DFT results

Hf2SnGeO8 (space group Cmmm); r2SCAN meta-GGA; mh* (harmonic average over directions): 1.738 m_e
La3YO6 (space group R-3), biaxially strained by -2% in the (0001) plane; DFT (PBE) (remark: doubtful); mh* (harmonic average over directions): 4.610 m_e
Ge2SbAsS5 (space group P3m1); DFT-LDA; mh* (harmonic average over directions): 1.217 m_e
K3NaCr2O8 (space group P-3m1); DFT (PBEsol) (remark: doubtful); mh* (harmonic average over directions): 4.308 m_e
Mg2Zn5S6Se (space group R3m); DFT-LDA; mh* (harmonic average over directions): 0.561 m_e
monoclinic WO3 (space group P21/c), +1.6% uniaxial strain along [001]; DFT (PBE) (remark: doubtful: the cells may differ in a second way, such as a distortion that only some of them made, so their differences needn't come from the stated change); mh* (harmonic average over directions): 1.674 m_e; E_strain: 1.372 meV per atom; σ (uniaxial, tension positive): 1.706 GPa
diamond (carbon), pressurized to 2 GPa; DFT-LDA; mh* (harmonic average over directions): 0.347 m_e [measured: C (diamond, Fd-3m) at ambient pressure: hole mass 1.1 m_e (300 K)]
Ga3AlP3As (space group Cm); PBE+D3(BJ); mh* (harmonic average over directions): 0.210 m_e